## MoRh2Cu in I4/mmm
r2SCAN results
CIELAB lightness L*: 82
colour parameter a*: 1
b* coordinate in CIELAB colour space: -4
chroma (C*_ab): 4

## Sc2NiRu5B2 in P4/mbm
r2SCAN results
CIELAB lightness L*: 80
colour parameter a*: 5
b* coordinate in CIELAB colour space: 7
chroma (C*_ab): 8

## trigonal SrYNi2P2 in P-3m1
r2SCAN results
CIELAB lightness L*: 74
colour parameter a*: -5
b* coordinate in CIELAB colour space: 20
chroma (C*_ab): 21

## tetragonal Pd5SiBi in P4/mmm
r2SCAN results
CIELAB lightness L*: 81
colour parameter a*: 2
b* coordinate in CIELAB colour space: 3
chroma (C*_ab): 3

## HfRh3Al2 in P4/mmm
r2SCAN results
CIELAB lightness L*: 78
colour parameter a*: -2
b* coordinate in CIELAB colour space: 10
chroma (C*_ab): 10

## RhGa2Sn in Cmcm
r2SCAN results
CIELAB lightness L*: 82
colour parameter a*: -2
b* coordinate in CIELAB colour space: 3
chroma (C*_ab): 4

## Ba2YPd3Sb4 in P-4m2
r²SCAN+rVV10 results
CIELAB lightness L*: 66
colour parameter a*: 0.00
b* coordinate in CIELAB colour space: -6
chroma (C*_ab): 6

## rhombohedral Ba7Ir12B12 in R-3m
r2SCAN results
CIELAB lightness L*: 71
colour parameter a*: 0.00
b* coordinate in CIELAB colour space: 1
chroma (C*_ab): 1

## Zr5Ge3Si in P63/mcm
r2SCAN results
CIELAB lightness L*: 77
colour parameter a*: 0.00
b* coordinate in CIELAB colour space: 5
chroma (C*_ab): 5

## tetragonal FeB in I41/amd
r2SCAN results
CIELAB lightness L*: 75
colour parameter a*: -1
b* coordinate in CIELAB colour space: 1
chroma (C*_ab): 1

## orthorhombic LaCu7Zn5 in Imm2
r2SCAN results
CIELAB lightness L*: 85
colour parameter a*: 5
b* coordinate in CIELAB colour space: 6
chroma (C*_ab): 7

## tetragonal CaCuGa5 in P4/mmm
r2SCAN results
CIELAB lightness L*: 90
colour parameter a*: -1
b* coordinate in CIELAB colour space: 1
chroma (C*_ab): 2

## monoclinic LaRhC2 in Cc
r2SCAN results
CIELAB lightness L*: 72
colour parameter a*: 4
b* coordinate in CIELAB colour space: -1
chroma (C*_ab): 4

## rhombohedral LaZrSb2 in R-3m
r²SCAN+rVV10 results
CIELAB lightness L*: 70
colour parameter a*: 1
b* coordinate in CIELAB colour space: -1
chroma (C*_ab): 1

## monoclinic Mg4Ag4Ga3 in C2/m
r2SCAN results
CIELAB lightness L*: 88
colour parameter a*: 0.00
b* coordinate in CIELAB colour space: -4
chroma (C*_ab): 4

## orthorhombic LaZr in Pbcm
r2SCAN results
CIELAB lightness L*: 84
colour parameter a*: 1
b* coordinate in CIELAB colour space: 0.00
chroma (C*_ab): 1